Computed values

Compound & Space group & System & Functional & Remark & Result \\
\hline
Al$_2$O$_2$Y$_5$ & #74 & - & r²SCAN & with most of the surface rearranged & elongation of the equilibrium crystal habit 1.05; flatness of the crystal's equilibrium form 1.029; relative area of the most exposed facet family in the Wulff construction 30 %; area-weighted mean surface energy from the Wulff construction 1.01 J m-2; formation energy ΔE$_f$ for a 5 nm crystallite -1.376 eV atom⁻¹; Wulff shape sphericity Ψ 0.95 \\
(31-1) Hf$_2$N$_3$Ti$_2$ surface & #12 & - & BEEF-vdW, on RPBE's structures & - & BEEF-vdW hydrogen adsorption energy E$_{ads}$ -0.65 eV \\
Bi$_2$C$_3$Zr$_5$ & #166 & - & r²SCAN & - & formation energy from the elements -0.82 eV atom⁻¹ \\
CdMg$_2$S$_3$ & #43 & - & HSE06 & - & formation energy from the elements -1.30 eV atom⁻¹ \\
Al$_5$NbRu$_6$ & #71 & - & r²SCAN & - & cell volume per atom 13.7 Å3/atom \\
Hf6Zr3N & Cmc21 & - & r²SCAN & - & formation energy from the elements -0.42 eV atom⁻¹ \\
La2InTe & Cmcm & - & r²SCAN & - & computed E$_g$ 0.00 eV \\
BKMgO$_3$ & #198 & - & r²SCAN & - & net magnetization 0.00 μ_B/atom \\
Ta2Mo & I4/mmm & (001) surface & r2SCAN+rVV10 & - & surface energy σ 3.23 J m-2 \\
InS$_3$Sc & #2 & - & r2SCAN+rVV10 & - & formation energy from the elements -1.42 eV atom⁻¹ \\
Th2NiP2 & P63/mmc & (10-13) surface, no spin & r²SCAN & - & surface energy σ 1.46 J m-2 \\
Ba$_3$Mo$_2$O$_9$ & #8 & - & r²SCAN & - & E$_{ST}$ (electron) 0.57 eV; self-trapped electron level depth 1.46 eV; energy gain from electron self-localization on a metal or metalloid atom 0.57 eV \\